First-principles data

With LAK ΔSCF on r2SCAN geometries, we obtain for an In atom (with a share of the trapped electrons; neighbours O at 2.27, 2.31, 2.38 and 2.49 Å; nearest metal Ga at 2.88 Å; 3.28 Å from the defect) at an O vacancy holding one H (charge -1; as H on metal; the missing O was bonded to 3 Ga and 1 Zn; nearest metals Ga at 2.0 Å, Ga at 2.2 Å, Ga at 2.4 Å, Zn at 2.4 Å and Ga at 3.0 Å) in amorphous In-Ga-Zn-O (In:Ga:Zn = 1:3:2) (remark: not checked against measurements; a learned potential made the glass; it may ionize in a larger cell; metals trap two of the electrons, and in HSE06 such forms are almost never as stable as charge +1; includes a lasting rearrangement of the glass; without the cell's charged background, about 0.2 eV higher per unit of positive charge) an E_B(In 3d) − ⟨E_B(In 3d, defect-free film)⟩ of -0.70 eV.
With r2SCAN+rVV10, we obtain for Ba/Mo co-doped tetragonal ZrO₂ (P42/nmc) with 6.25% Ba and 6.25% Mo on the cation sites (σ = 0, single SQS configuration, Zr₂₈Ba₂Mo₂O₆₄) (remark: the tetragonal cell is distorted, and is tetragonal only on average) an effective coordination number of O of 2.9 and an average bond length of O of 2.112 Å.
With rev-vdW-DF2, we obtain for H2 adsorbed on Ru(0001) precovered with 6.9 Cl per nm² (1.02 nm² cell) a Bader charge on the adsorbate (net) of 0.00 e, an adsorbate-induced work function change of -0.01 eV and an ω_max of the adsorbate (harmonic) of 4285 1/cm.
With DD-PBE0, we obtain for V_O in a-In-Ga-Zn-O (In:Ga:Zn = 1:1:2) (sample average, E_F set to the CBM, μ = ½E(O₂)) (remark: a learned potential made the glass; not checked against measurements) a combined formation (lowest) and long-range migration energy, E_f + E_b, in the +2 charge state of 4.63 eV.